{"formula": "InOF", "sg": "P2_1/c, No. 14", "xc": "hybrid DFT (HSE06)", "calculated band gap [eV]": 2.64}
{"formula": "Cu2SnSiO6", "sg": "Pmm2, No. 25", "case": "+2.25% shear deformation between [100] and [010]", "xc": "HISS", "remark": "not the ground state", "lowest optical phonon at the zone centre (negative if imaginary) [cm⁻¹]": 27.42}